## rock-salt ZnO (space group Fm-3m), -0.5% uniaxial strain along [111]
r2SCAN+D4 results
calculated smallest direct gap: 3.071 eV
experiment: unstrained ZnO (P63mc): band gap = 3.3 eV (298 K)

## NbCoSi (space group F$\bar{4}$3m, cubic), uniaxial strain ∥ [111]: +4.5%, transverse dimensions constant
HSE results
calculated smallest direct gap: 1.732 eV

## BeZnS2 (space group Pmn21)
TPSSh results
calculated smallest direct gap: 3.678 eV

## Cs$_3$Ta$_2$BiO$_9$ (space group P$\bar{3}$m1, trigonal)
HSE results
calculated smallest direct gap: 1.992 eV

## AlBPSb (space group P3m1, trigonal), +2% equibiaxial strain in (0001), other strain components zero
HSE results
calculated smallest direct gap: 1.538 eV

## Hf$_3$SnO$_8$ (space group P$\bar{4}$3m, cubic)
BLYP results
calculated smallest direct gap: 4.130 eV

## ordered Na$_{0.5}$Li$_{1.5}$Se (space group P$\bar{4}$m2, tetragonal), with the lattice vectors of NaLi$_3$S$_2$
HSE results
calculated smallest direct gap: 3.916 eV

## ilmenite cadmium metastannate (space group R$\bar{3}$, rhombohedral), +2.4% equibiaxial strain in (10$\bar{1}$0), other strain components zero
RS-DDH results
calculated smallest direct gap: 3.051 eV
experiment: unstrained CdSnO3 (ilmenite, R-3): band gap = 3.07 eV